orthorhombic Sc6Cu5Ga in Cmmm
functional: r2SCAN meta-GGA
electrons per atom (filled shells, Ga 4p): 3.0
band centre from the Fermi level (filled shells, Ga 4p): -2.26 eV

monoclinic Fe3RhAs8 in P2/m
functional: r2SCAN meta-GGA
states at the Fermi level per eV per atom of its element (Fe 3d): 0.31
states at the Fermi level per eV per atom of its element (Rh 4d): 0.50
states at the Fermi level per eV per atom of its element (As 4s): 0.013
states at the Fermi level per eV per atom of its element (As 4p): 0.12

Ti2AuIn in P4/mmm
functional: r2SCAN meta-GGA
field gradient Vzz (Ti): -1.46 ×10²¹ V/m²
field gradient's asymmetry (Ti): 0.61
quadrupole coupling size (Ti): 8.70 MHz
highest NQR line (Ti): 1.79 MHz
field gradient Vzz (In): -14.1 ×10²¹ V/m²
field gradient's asymmetry (In): 0.00

monoclinic Zr2IrGa in P2_1/m
functional: r2SCAN meta-GGA
states at the Fermi level: 0.53 per eV per atom

cubic VCr4Al in F-43m
functional: r2SCAN meta-GGA
wavelength (dip in reflectance): 620 nm
reflectance (dip in reflectance): 65 %

L21 Co2ZrGa
functional: r2SCAN meta-GGA
volume: 13.9 Å³/atom

monoclinic TlTcH2Cl8 in C2/m
functional: r2SCAN+rVV10
electrons per atom (filled shells, Tl 6s): 1.6
band centre from the valence band top (filled shells, Tl 6s): -4.82 eV
electrons per atom (filled shells, Tl 6p): 1.0
electrons per atom (filled shells, Tc 4d): 5.2
band centre from the valence band top (filled shells, Tc 4d): -3.56 eV
electrons per atom (filled shells, H 1s): 0.5

orthorhombic SrNbO3 in Imma
functional: r2SCAN meta-GGA
interband ε2 (3 eV): 0.63
interband ε2 (5 eV): 1.2

tetragonal ordered Sr0.5Ca0.5F2 in I4_1/amd
functional: r2SCAN meta-GGA
shear modulus: 38.2 GPa
Young's modulus: 99.1 GPa
Poisson ratio: 0.30
density: 3.82 g/cm³
hydrostatic bulk modulus: 81.2 GPa
universal anisotropy index: 0.20

orthorhombic LaY2Rh in Pnma
functional: r2SCAN meta-GGA
volume: 28.8 Å³/atom

KAsO3 in P-1
functional: HSE06 hybrid DFT
theoretical band gap: 5.37 eV

tetragonal Cu6TiVSe8 in P-4m2
functional: r2SCAN meta-GGA
interband ε2 (0.5 eV): 2.0
interband ε2 (0.75 eV): 0.43
interband ε2 (1 eV): 0.72
interband ε2 (1.25 eV): 1.7
interband ε2 (1.5 eV): 1.9
interband ε2 (2 eV): 5.5

Sc2MnFeGe2C in Cm
functional: r2SCAN meta-GGA
states at the Fermi level per eV per atom of its element (Sc 3d): 0.43
states at the Fermi level per eV per atom of its element (Mn 3d): 0.58
states at the Fermi level per eV per atom of its element (Fe 3d): 0.51
states at the Fermi level per eV per atom of its element (Ge 4s): 0.011
states at the Fermi level per eV per atom of its element (Ge 4p): 0.21
states at the Fermi level per eV per atom of its element (C 2p): 0.14

SrLa2TiN4 in Cmcm
functional: r2SCAN meta-GGA
electron density of states mass: 0.61 m_e
effective density of conduction states at 300 K: 1.2e+19 per cm³
distance to the next conduction band: 0.28 eV
hole mass: 2.2 m_e
hole density of states mass: 3.9 m_e
effective density of valence states at 300 K: 1.9e+20 per cm³

trigonal Sc4Ag3Au2 in P-3m1
functional: r2SCAN meta-GGA
remark: metallic, and in good metals electrons carry most of the heat
bulk over shear modulus: 4.62
longitudinal sound speed: 3.76 km/s
transverse sound speed: 1.54 km/s
mean sound speed: 1.74 km/s
Debye temperature: 193 K
minimum lattice thermal conductivity: 0.53 W/(m K)

BaBi6O4(PO4)4 in P-1
functional: r2SCAN meta-GGA
bulk over shear modulus: 1.76
longitudinal sound speed: 3.98 km/s
transverse sound speed: 2.26 km/s
mean sound speed: 2.52 km/s
Debye temperature: 311 K
minimum lattice thermal conductivity: 0.81 W/(m K)